Calculated properties

initially clean Al(111) with 10.9 O atoms added per nm², recoil ejection of O from the surface, kick along the outward normal to the O atom, which has 3 O-Al bonds to the surface and lies 0.02 Å below the highest atom, 0.83 nm² cell at 0 K, one trajectory after a recoil of 10.81 eV / r2SCAN molecular dynamics / height of the O atom above its initial position at 4.82 fs 0.54 Å / height of the O atom above its initial position at 10.29 fs 1.07 Å / height of the O atom above its initial position at 15.91 fs 1.51 Å / height of the O atom above its initial position at 24.4 fs 2.04 Å / height of the O atom above its initial position at 34.61 fs 2.57 Å / height of the O atom above its initial position at 44.48 fs 3.01 Å
initially bare Cu(111), then modified (added O: 9.1 per nm²), recoil ejection of O from the surface, kick along the outward normal to the O atom, which has 4 O-Cu bonds to the surface and lies 1.45 Å below the highest atom, 0.66 nm² cell at 0 K, one trajectory after a recoil of 7.426 eV / r2SCAN molecular dynamics / height of the O atom above its initial position at 5.8 fs 0.54 Å / height of the O atom above its initial position at 12.15 fs 1.07 Å / height of the O atom above its initial position at 18.14 fs 1.51 Å / height of the O atom above its initial position at 26.28 fs 2.05 Å / height of the O atom above its initial position at 35.59 fs 2.57 Å / height of the O atom above its initial position at 46.14 fs 3.07 Å
monoclinic ZrO2(001), bare and reconstructed, recoil ejection of O from the surface, kick along the outward normal to the O atom, which has 3 O-Zr bonds to the surface and lies 1.62 Å below the highest atom, 1.07 nm² cell at 0 K, one trajectory after a recoil of 12.44 eV / r2SCAN molecular dynamics / height of the O atom above its initial position at 40.57 fs 3.53 Å / height of the O atom above its initial position at 50.78 fs 4.03 Å / height of the O atom above its initial position at 62.64 fs 4.51 Å / height of the O atom above its initial position at 78.47 fs 5.04 Å / height of the O atom above its initial position at 96.2 fs 5.53 Å
initially bare cubic TaN(100), then modified (added O: 2.6 per nm²), recoil ejection of O from the surface, kick along the outward normal to the O atom, which has 1 O-Ta bond to the surface and is outermost, 0.77 nm² cell at 0 K, one trajectory after a recoil of 9.244 eV / r2SCAN molecular dynamics / height of the O atom above its initial position at 5.46 fs 0.53 Å / height of the O atom above its initial position at 12.84 fs 1.06 Å / height of the O atom above its initial position at 23.18 fs 1.58 Å / height of the O atom above its initial position at 34.46 fs 2.02 Å / height of the O atom above its initial position at 50.81 fs 2.54 Å